RPBE gives Fe solute diffusion along the fcc-Al Σ7 (321)/[-111] symmetric tilt GB (remark: the same calculation in r2SCAN missed its lab check; metastable, as the host can rebuild around the defect) an E_m of the substitutional Fe–Al vacancy pair along [-111] of 1.17 eV and an E_m of the substitutional Fe–Al vacancy pair along [1-45] of 1.17 eV.